First-principles data

the gas-phase reaction MoH2Cp2 + HOSiH2OSiH2OH → MoH(OSiH2OSiH2OH)Cp2 + H2 (second reactant: a molecular model of a pair of neighbouring silanols; surface modeled: silica) was studied in transition-state theory with Eckart tunneling on r²SCAN-D4//ωB97X-D3(BJ) (remark: not checked against measurements; a proton relay through the neighboring OH wasn't searched, and can be far lower), where its log10(k∞/cm³ molecule⁻¹ s⁻¹) at 100 °C equals -35.2, its log10(k∞/cm³ molecule⁻¹ s⁻¹) at 200 °C equals -31.1, its log10(k∞/cm³ molecule⁻¹ s⁻¹) at 300 °C equals -28.4 and its log10(k∞/cm³ molecule⁻¹ s⁻¹) at 400 °C equals -26.5.

Within transition-state theory with Eckart tunneling on r²SCAN-D4//ωB97X-D3(BJ), the homogeneous gas-phase protolytic reaction between MoCl₅ and H₂O₂ producing Mo(OOH)Cl₄ and HCl (remark: the same calculation in ωB97M-V missed its lab check on rates) is found to have a log10(k∞/cm³ molecule⁻¹ s⁻¹) at 100 °C of -14.4, a log10(k∞/cm³ molecule⁻¹ s⁻¹) at 200 °C of -14.4, a log10(k∞/cm³ molecule⁻¹ s⁻¹) at 300 °C of -14.4 and a log10(k∞/cm³ molecule⁻¹ s⁻¹) at 400 °C of -14.3.

gas-phase silyl group transfer between WCl₅ and Si₂H₆ producing W(SiH₃)Cl₄ and SiH₃Cl was studied in transition-state theory with Eckart tunneling on PBE0-D3(BJ)//ωB97X-D3(BJ) (remark: not checked against measurements; strong spin-orbit coupling is left out), where its log10(k∞/cm³ molecule⁻¹ s⁻¹) at 100 °C equals -28.5, its log10(k∞/cm³ molecule⁻¹ s⁻¹) at 200 °C equals -25.6, its log10(k∞/cm³ molecule⁻¹ s⁻¹) at 300 °C equals -23.6 and its log10(k∞/cm³ molecule⁻¹ s⁻¹) at 400 °C equals -22.2.

Within transition-state theory with Eckart tunneling on PBE0-D3(BJ)//ωB97X-D3(BJ), the metathesis reaction SiH(CH₃)₃ + AlH₃ → SiH₂(CH₃)₂ + AlH₂(CH₃) in the gas phase (remark: not checked against measurements) is found to have a log10(k∞/cm³ molecule⁻¹ s⁻¹) at 100 °C of -23.1, a log10(k∞/cm³ molecule⁻¹ s⁻¹) at 200 °C of -21.1, a log10(k∞/cm³ molecule⁻¹ s⁻¹) at 300 °C of -19.8 and a log10(k∞/cm³ molecule⁻¹ s⁻¹) at 400 °C of -18.8.

Within transition-state theory with Eckart tunneling on r²SCAN-D4//ωB97X-D3(BJ), the gas-phase reaction SiCl(CH3)3 + SiH3NHSiH3 → Si(CH3)3(N(SiH3)2) + HCl (second reactant: a molecular model of an imide bridge; surface modeled: silicon nitride) (remark: not checked against measurements) is found to have a log10(k∞/cm³ molecule⁻¹ s⁻¹) at 100 °C of -33.7, a log10(k∞/cm³ molecule⁻¹ s⁻¹) at 200 °C of -29.9, a log10(k∞/cm³ molecule⁻¹ s⁻¹) at 300 °C of -27.4 and a log10(k∞/cm³ molecule⁻¹ s⁻¹) at 400 °C of -25.6.

the gas-phase abstraction Ru(cymene)(tmm) + H → Ru(cyclo[C(CH(CH2)(CH3))CHCHC(CH3)CHCH])(tmm) + H2 (cymene: p-cymene, tmm: trimethylenemethane) was studied in transition-state theory with Eckart tunneling on ωB97M-V//ωB97X-D3(BJ) (remark: not checked against measurements), where its log10(k∞/cm³ molecule⁻¹ s⁻¹) at 100 °C equals -16.3, its log10(k∞/cm³ molecule⁻¹ s⁻¹) at 200 °C equals -15.2, its log10(k∞/cm³ molecule⁻¹ s⁻¹) at 300 °C equals -14.4 and its log10(k∞/cm³ molecule⁻¹ s⁻¹) at 400 °C equals -13.8.

the gas-phase protolysis Rh(cod)Cp + CH3OH → Rh(CH3O)(cod) + CpH (cod: 1,5-cyclooctadiene) was studied in transition-state theory with Eckart tunneling on PBE0-D3(BJ)//ωB97X-D3(BJ) (remark: the same calculation in ωB97M-V missed its lab check on rates), where its log10(k∞/cm³ molecule⁻¹ s⁻¹) at 100 °C equals -31.3, its log10(k∞/cm³ molecule⁻¹ s⁻¹) at 200 °C equals -27.0, its log10(k∞/cm³ molecule⁻¹ s⁻¹) at 300 °C equals -24.7 and its log10(k∞/cm³ molecule⁻¹ s⁻¹) at 400 °C equals -23.2.

Within transition-state theory with Eckart tunneling on PW6B95-D3(BJ)//ωB97X-D3(BJ), the homogeneous gas-phase protolytic reaction between HfI₄ and N₂H₄ producing Hf(NH₂NH)I₃ and HI (remark: the same calculation in ωB97M-V missed its lab check on rates) is found to have a log10(k∞/cm³ molecule⁻¹ s⁻¹) at 100 °C of -13.9, a log10(k∞/cm³ molecule⁻¹ s⁻¹) at 200 °C of -13.8, a log10(k∞/cm³ molecule⁻¹ s⁻¹) at 300 °C of -13.8 and a log10(k∞/cm³ molecule⁻¹ s⁻¹) at 400 °C of -13.7.

Within transition-state theory with Eckart tunneling on PBE0-D3(BJ)//ωB97X-D3(BJ), the homogeneous gas-phase addition reaction Rh(acac)(1,5-COD) + SiH₄ → RhH(SiH₃)(acac)(1,5-COD) (acac: acetylacetonate, cod: 1,5-cyclooctadiene) (remark: the same calculation in ωB97M-V missed its lab check on rates; may be far slower at low pressure) is found to have a log10(k∞/cm³ molecule⁻¹ s⁻¹) at 100 °C of -17.7, a log10(k∞/cm³ molecule⁻¹ s⁻¹) at 200 °C of -16.8, a log10(k∞/cm³ molecule⁻¹ s⁻¹) at 300 °C of -16.2 and a log10(k∞/cm³ molecule⁻¹ s⁻¹) at 400 °C of -15.8.

Within transition-state theory with Eckart tunneling on PBE0-D3(BJ)//ωB97X-D3(BJ), the metathesis reaction WOCl₄ + AlH(CH₃)₂ → WH(O)Cl₃ + Al(CH₃)₂Cl in the gas phase (remark: not checked against measurements; in ωB97M-V at 300 °C it's limited by collisions, so only an upper bound; one step's saddle wasn't found in DFT; overstated, as the saddle lies below the reactants) is found to have a log10(k∞/cm³ molecule⁻¹ s⁻¹) at 100 °C of -9.5, a log10(k∞/cm³ molecule⁻¹ s⁻¹) at 200 °C of -9.5, a log10(k∞/cm³ molecule⁻¹ s⁻¹) at 300 °C of -9.4 and a log10(k∞/cm³ molecule⁻¹ s⁻¹) at 400 °C of -9.4.

the gas-phase silylation MoHCp(CO)3 + SiH4 → Mo(SiH3)Cp(CO)3 + H2 was studied in transition-state theory with Eckart tunneling on r²SCAN-D4//ωB97X-D3(BJ) (remark: not checked against measurements; part of the path wasn't followed, so the barrier may be higher), where its log10(k∞/cm³ molecule⁻¹ s⁻¹) at 100 °C equals -37.2, its log10(k∞/cm³ molecule⁻¹ s⁻¹) at 200 °C equals -32.0, its log10(k∞/cm³ molecule⁻¹ s⁻¹) at 300 °C equals -28.6 and its log10(k∞/cm³ molecule⁻¹ s⁻¹) at 400 °C equals -26.1.

Within transition-state theory with Eckart tunneling on CCSD(T)//ωB97X-D3(BJ), the homogeneous gas reaction MoO₂F₂ + HCHO → Mo(HCOO)(OH)F₂ (addition route) (remark: not checked against measurements; needs a change of spin, so may be far slower; may be far slower at low pressure; its basis overbinds saddles with such heavy atoms, so the barrier is probably too low) is found to have a log10 of the high-pressure-limit rate constant (cm³ molecule⁻¹ s⁻¹) for the singlet pathway at 100 °C of -40.1, a log10 of the high-pressure-limit rate constant (cm³ molecule⁻¹ s⁻¹) for the singlet pathway at 200 °C of -35.2, a log10 of the high-pressure-limit rate constant (cm³ molecule⁻¹ s⁻¹) for the singlet pathway at 300 °C of -31.8 and a log10 of the high-pressure-limit rate constant (cm³ molecule⁻¹ s⁻¹) for the singlet pathway at 400 °C of -29.4.

Within transition-state theory with Eckart tunneling on ωB97M-V//ωB97X-D3(BJ), the gas-phase abstraction MoF5 + H → MoF4 + HF (remark: not checked against measurements) is found to have a log10(k∞/cm³ molecule⁻¹ s⁻¹) at 100 °C of -16.8, a log10(k∞/cm³ molecule⁻¹ s⁻¹) at 200 °C of -15.6, a log10(k∞/cm³ molecule⁻¹ s⁻¹) at 300 °C of -14.8 and a log10(k∞/cm³ molecule⁻¹ s⁻¹) at 400 °C of -14.2.

the gas-phase abstraction Ir(acac)(CO)2 + H → Ir(CH3C(O)CHC(CH2)O)(CO)2 + H2 (acac: acetylacetonate) was studied in transition-state theory with Eckart tunneling on ωB97M-V//ωB97X-D3(BJ) (remark: not checked against measurements), where its log10(k∞/cm³ molecule⁻¹ s⁻¹) at 100 °C equals -14.6, its log10(k∞/cm³ molecule⁻¹ s⁻¹) at 200 °C equals -13.8, its log10(k∞/cm³ molecule⁻¹ s⁻¹) at 300 °C equals -13.2 and its log10(k∞/cm³ molecule⁻¹ s⁻¹) at 400 °C equals -12.7.

Within transition-state theory with Eckart tunneling on ωB97M-V//ωB97X-D3(BJ), the gas-phase reaction Si(CH3)3(NHSi(CH3)3) + SiH3OH → Si(CH3)3(OSiH3) + Si(CH3)3(NH2) (second reactant: a molecular model of a lone silanol, in its smallest model; surface modeled: silica) (remark: not checked against measurements) is found to have a log10(k∞/cm³ molecule⁻¹ s⁻¹) at 100 °C of -26.4, a log10(k∞/cm³ molecule⁻¹ s⁻¹) at 200 °C of -24.2, a log10(k∞/cm³ molecule⁻¹ s⁻¹) at 300 °C of -22.7 and a log10(k∞/cm³ molecule⁻¹ s⁻¹) at 400 °C of -21.6.

the homogeneous gas-phase protolytic reaction between HfCl₄ and HI producing HfCl₃I and HCl was studied in transition-state theory with Eckart tunneling on CCSD(T)//ωB97X-D3(BJ) (remark: the same calculation in ωB97M-V missed its lab check on rates; its basis overbinds saddles with such heavy atoms, so the barrier is probably too low), where its log10(k∞/cm³ molecule⁻¹ s⁻¹) at 100 °C equals -18.2, its log10(k∞/cm³ molecule⁻¹ s⁻¹) at 200 °C equals -17.1, its log10(k∞/cm³ molecule⁻¹ s⁻¹) at 300 °C equals -16.2 and its log10(k∞/cm³ molecule⁻¹ s⁻¹) at 400 °C equals -15.7.